Simulation summary

formula	case	method	remark	adsorption energy before reaction (negative if bound) [eV]	reaction energy (from the separated reactants to the separated products) [eV]	reaction energy (from the separated reactants to the adsorbed products, before desorption) [eV]	desorption energy of the gaseous product [eV]
(100) silicon with a 2×1 dimer reconstruction and every dimer atom singly Cl-terminated	etch step (*Si)2(*SiCl)SiCl + HF(g) → (*Si)2(*SiCl)SiF + HCl(g) (HF replacing Cl), 1.18 nm² surface cell	rev-vdW-DF2//r2SCAN+rVV10	not checked against measurements	-0.13	-0.11	-0.28	0.17